Crystal; Symmetry; System; Theory; Remark; Shortest Si–Si distance [Å]; Closest Si···Zr contact [Å]; Shortest Zr–Zr distance [Å]
Zr2Si; I4/mcm; randomly placed Zr vacancies, 6.2 per 100 lattice sites, or 9% of the Zr sites, begun with parallel moments; DFT (PBEsol); "from only one cell; not fully relaxed; relaxed without spin"; 2.55; 2.68; 2.87